Simulation summary

According to HSE, Hg3CdS4 (space group Pmn21) has a computed direct band gap of 0.89 eV, a computed E$_{g}$^SOC of 0.87 eV and a computed direct band gap with SOC of 0.87 eV. According to r²SCAN, CoRh$_{2}$Pt$_{8}$ (space group #12) has a computed band-gap energy of 0.00 eV. According to r²SCAN, RbYb(SO$_{4}$)$_{2}$ (space group #13) has a NN S–O separation of 1.45 Å, a NN Yb–O separation of 2.24 Å and a NN Rb–O separation of 2.97 Å. At the r2SCAN+rVV10 shifted to the HSE06 gap level, monoclinic Ba$_4$BiBr$_2$P (space group P2/m, monoclinic) shows a refractive index for 589 nm light polarised parallel to the b-axis of 2.61, a refractive index at 589 nm in a direction 5° from the a axis of 2.81 and a principal refractive index at 589 nm (axis nearly normal to the ab plane) of 2.92. According to r²SCAN, CaFeRuSi$_{2}$ (space group #119) has an average Bader volume per Ca atom of 12.6 Å3, an average Bader volume per Fe atom of 13.4 Å3, an average Bader volume per Ru atom of 20.3 Å3 and an average Bader volume per Si atom of 17.5 Å3. At the r²SCAN level, Ca$_{3}$MgPt$_{3}$ (space group #63) shows an average Bader volume per Ca atom of 14.3 Å3, an average Bader volume per Mg atom of 8.1 Å3 and an average Bader volume per Pt atom of 35.3 Å3. According to r2SCAN+rVV10, Pb4GeTeS4 (space group R3m) has a ΔE(VB1–VB2) of 0.53 eV. According to r²SCAN, NaAlAsH (space group P63mc) has a r2SCAN E$_{g}$ w/o SOC of 2.49 eV. According to r²SCAN, Pa$_{2}$CoC$_{2}$ (space group #139) has a R at λ = 450 nm of 48 %, a R at λ = 550 nm of 50 %, a R at λ = 633 nm of 48 % and a R at λ = 650 nm of 48 %. According to r²SCAN, Ba2Mg2SnSi (space group P4mm) has a NN Mg–Si separation of 2.86 Å, a NN Mg–Sn separation of 2.97 Å, a NN Ba–Mg separation of 3.53 Å and a NN Ba–Sn separation of 3.55 Å. According to r2SCAN+rVV10 shifted to the HSE06 gap, BaPrAlSe$_{4}$ (space group #11) has a refractive index in the long-wavelength limit of 2.44, a high-frequency dielectric constant ε$_{∞}$ of 5.93, a n at 589 nm of 2.59, a long-wavelength Δn of 0.067, a refractive-index anisotropy at 589 nm of 0.057 and a direct optical absorption onset E$_{onset}$ at 1 μm⁻¹ of 3.05 eV. At the r²SCAN level, CaY$_{2}$Ga$_{6}$ (space group #191) shows a 3d-projected local density of states at the Fermi level per eV per calcium atom of 0.37, a 4d-projected local density of states at the Fermi level per eV per yttrium atom of 0.72, a 4s-projected local density of states at the Fermi level per eV per gallium atom of 0.019 and a 4p-projected local density of states at the Fermi level per eV per gallium atom of 0.22.